Simulation summary

At the r2SCAN level, the (110) surface of MoNiPd (Pmmn) (no spin) shows an E_vac − EF of 4.90 eV.
According to r2SCAN, ScGe₂(151) (Cmcm) has an E_vac − EF of 3.65 eV.
At the r2SCAN level, NiAs-type RhTe(202̄1) shows an E_vac − EF of 4.75 eV.
According to r2SCAN, the (10-10) surface of hcp Cu (P63/mmc) has an E_vac − EF of 4.72 eV. Measurements on Cu (Fm-3m) find a work function of 4.7 eV (approximate value, photoelectric).
According to r2SCAN, the (100) surface of TaNi (Pmma) has an E_vac − EF of 4.77 eV.
At the r²SCAN+rVV10 level, Al₇Cr₃Te₁₄(0001) (P3̄) shows an E_vac − EF of 3.74 eV.
At the r2SCAN level, Hf₁₀PdC₈S₄(001) (P2/m) shows an E_vac − EF of 5.76 eV.
At the r2SCAN level, LaB₂C₂(001) (P4/mbm) shows an E_vac − EF of 2.52 eV.
At the r2SCAN level, Hf₂ZrNi₂(001) (C2/m) (no spin) shows an E_vac − EF of 3.92 eV.
According to PBEsol, Ni₂Ga₂Al(0001) (P3̄m1) (no spin) has an E_vac − EF of 4.57 eV.
According to r2SCAN, KPt₃Ga₂(112̄1) (P6/mmm) has an E_vac − EF of 3.87 eV.
At the r2SCAN level, HfCoSi(210) (Pnma) shows an E_vac − EF of 4.37 eV.
According to r2SCAN, Y₅Ir₄Ge₁₀(310) (P4/mbm) has an E_vac − EF of 4.54 eV.
At the PBEsol level, Co₂GaGe₂(101̄0) (P3̄m1) (no spin) shows an E_vac − EF of 4.52 eV.
According to PBEsol, the (112) surface of ZrPt5Al (P4/mmm) has an E_vac − EF of 5.14 eV.
According to r2SCAN, Mg₃Ni₂(0001) (P3̄m1) (no spin) has an E_vac − EF of 3.21 eV.
According to r2SCAN, LiScRh₄Ga₂(112̄0) (R3̄m) has an E_vac − EF of 4.13 eV.
At the PBEsol level, the (100) surface of AgBi2O6 (P42/mnm) shows an E_vac − EF of 6.89 eV.
At the r2SCAN level, the (10-13) surface of SrPd2Sn (P63/mmc) shows an E_vac − EF of 3.59 eV.
According to r2SCAN, Pd₅Tl₃(331̄) (C2/c) has an E_vac − EF of 4.34 eV.
According to LDA, La₅Sc(010) (Cmcm) has an E_vac − EF of 3.38 eV.
At the r2SCAN level, MgZr₂N₃(001) (I4/mmm) shows an E_vac − EF of 2.30 eV.
At the r²SCAN+D4 level, Sb₄Te(0001) (R3̄m) shows an E_vac − EF of 5.31 eV.
At the r2SCAN level, PaV₂Si₂C(105) (I4/mmm) shows an E_vac − EF of 3.90 eV.